DFT results

The etch step (*Si)2(*SiH)SiH + H2O2(g) → (*Si)2SiH(OH) + *SiH(OH) (H2O2 breaking the Si-Si dimer bond) on Si(100)-(2×1), with one H on each dimer atom (1.18 nm² cell) was studied in rev-vdW-DF2//r2SCAN+rVV10 (remark: r2SCAN+rVV10 missed its lab check on barriers; a higher saddle may lie on the way; a lower path may exist; other bonds change too; the etchant has already bound at the start; the saddle covers only part of the step; the saddle may be that of another motion), where its reverse barrier equals 5.22 eV.
The etch step (*O)3SiF + ClF3(g) → (*O)2SiF2 + *OClF2 (ClF3 breaking the Si-O back bond) on (101) surface of α-cristobalite SiO2 with 4.9 fluorine atoms per square nanometer (lateral cell size: 1.63 nm²) was studied in r2SCAN+rVV10 (remark: this method missed its lab check on barriers; a lower path may exist; other bonds change too), where its reverse barrier equals 0.17 eV.